Calculated properties

[DFT-r2SCAN] monoclinic Mn2Fe3Pt3Ni4 intermetallic (space group Pm, monoclinic) (remark: doubtful: it includes the strain energy of another functional's geometry): ΔE_mix vs. Pm Fe5Pt3Ni4 and Pm Mn5Pt3Ni4 = 4.587 meV/atom